Crystal	Space group	Case	Theory	Remark	Result
AlTi	P4/mmm	L1₀, under negative hydrostatic pressure	r2SCAN	run without spin, though a magnetic state lies lower at the highest stress	elastic strain energy per atom at an average linear strain of 0.8% 3.5 meV per atom; elastic strain energy per atom at an average linear strain of 2% 20.8 meV per atom; elastic strain energy per atom at an average linear strain of 4% 78.4 meV per atom; elastic strain energy per atom at an average linear strain of 6% 166.6 meV per atom; elastic strain energy per atom at an average linear strain of 8% 279.9 meV per atom; elastic strain energy per atom at an average linear strain of 10% 413.6 meV per atom
BN	F4̄3m	boron recoil atom, single 35.7 eV recoil event in a 184-atom cell at 0 K, 4-fold N coordination, launched ~3° from [100] and 53° from the vector to a bonded neighbour, initial line of flight passing 0.2 Å from the B atom 3.6 Å ahead	RPBE on r²SCAN geometries	not checked against measurements	stored energy of the relaxed damage 15.45 eV
amorphous HfO2 with 6.7 F per nm²	-	surface Hf atom (bonded to 4 O and 2 F, and to F of the adsorbate; 3.4 Å below the adsorbate-free surface's top heavy atom) beside intact adsorbed WF6, coverage 0.84 per nm²	r²SCAN ΔSCF on r²SCAN+rVV10 geometries	its lab check passed, but had no case like this; one small patch, and a learned potential made the glass; the surface is metastable, as it has a lower form; its calibration, in a metal, may not carry over; a bond of the surface opens; less sure for a transition metal in a compound	Hf 4f7/2 binding energy (referenced to the vacuum level of the adsorbate-free surface, calibrated to one measured line) 22.79 eV
CSi	F4̄3m	(100) face, slab thickness 19.6 Å, 1×1 cell, relaxed, interplanar spacing at the cleavage plane 1.09 Å, terminations Si and C, C side, C site at depth 2.48 Å from the outermost atom	r2SCAN	may depend on the slab's thickness	out-of-plane displacement Δz from the bulk site (positive outward) 0.00 Å; lateral displacement relative to the bulk-terminated position 0.00 Å; Bader charge -1.40 e; d_min(C-C) 1.343 Å
reaction of ReCl₅ with H₂O₂ to form Re(OOH)Cl₄ and HCl in the gas phase	-	-	r²SCAN-D4//ωB97X-D3(BJ)	the same calculation in ωB97M-V missed its lab check on transition metals' reaction enthalpies; strong spin-orbit coupling is left out	H(products) − H(reactants) at 298 K -37.5 kJ mol⁻¹
heavily doped InGaZnO₄ (R3m) in which 3.1×10²¹ titanium atoms per cm³ replace 25% of the zinc atoms	-	ordered uncharged dopants of point symmetry m, crystal with separate gallium and zinc layers, r2SCAN-optimized lattice of the undoped material, spin-orbit effects ignored	HSE06 on r²SCAN geometries	not checked against measurements; another form is close in energy, and other methods may prefer it	carrier group velocity at the Fermi surface divided by that of the pristine host band, corrected for the array's zone folding 1.04; spectral weight of the unfolded band at the Fermi surface 96 %; titanium admixture in the band at the Fermi energy 1.7 %; band weight on replaced host atom (undoped, at FS) 2.0 %
α-Al2O3	R-3c	F on O's site next to Ga on Al's site, charge 0, spin 1/2, about C1 symmetry, nucleus: Al with 6 O at 1.82 to 1.99 Å, 3.62 Å from the atom with the most spin	PBEsol on HSE06 geometries	this charge is never the stable one; the isotropic part lacks core polarization	isotropic component of the aluminum-27 hyperfine interaction 16.5 MHz; ²⁷Al anisotropic hyperfine constant b (A∥ = a + 2b) 0.76 MHz
monoclinic O₂Zr	P2₁/c	copper atom occupying a zirconium lattice site (CuZr), total spin moment of 0 μB in the -1 charge state and 1 μB in the -2 charge state	r2SCAN	the spin is unsure; such values missed their lab check	Franck–Condon energy EFC in final charge state -1, from the ground-state geometry of initial charge state -2 0.87 eV; electron–phonon coupling strength (Huang–Rhys factor) in charge state -1, from the geometry of charge state -2 17; effective phonon frequency ħΩ for charge state -1 in the -1/-2 configuration coordinate diagram 43 meV; Franck–Condon energy EFC in final charge state -2, from the ground-state geometry of initial charge state -1 0.96 eV; electron–phonon coupling strength (Huang–Rhys factor) in charge state -2, from the geometry of charge state -1 20; effective phonon frequency ħΩ for charge state -2 in the -1/-2 configuration coordinate diagram 42 meV